First-principles data

## Cl8ReTc (P2)
r2SCAN+rVV10 results
mass per unit volume: 3.94 g/cc
energy relative to competing phases: 9 meV/atom
cohesion energy: 3.47 eV/atom

## MoNaS2 (P-1)
HSE06 results
computed VBM–CBM gap: 1.46 eV

## Al3CoZr2 (R-3m)
r²SCAN results
shear modulus: 96 GPa
E: 229 GPa

## LiNaS (F-43m)
r2SCANh results
computed lowest direct bandgap: 4.33 eV
mass per unit volume: 1.76 g/cc